DFT results

Compound  Space group  System  Theory  Result
monoclinic BeCdSn2SbAs3  Cm, monoclinic  -3.6% biaxial strain in the (001) plane  r2SCAN  E_strain 20.21 meV per atom; mean biaxial stress (tension positive) -3.545 GPa
tetragonal TiVGe  P4/nmm, tetragonal  -  WC  density of states within about 0.2 eV of the Fermi energy 0.552 states/eV per atom
tetragonal BeCu2Cl4  I-42m, tetragonal  at 4 GPa  HSE06  average volume per atom 19 Å³/atom
monoclinic PdPtNi2Te8  C2/m, monoclinic  -  r2SCAN+D3(BJ)  density of states within about 0.4 eV of the Fermi energy 0.478 states/eV per atom; highest Gamma-point phonon wavenumber of the calculated cell 215.6 cm⁻¹; ΔE_mix vs. P2/m PtNiTe4 and P2/m PdNiTe4 0.875 meV per atom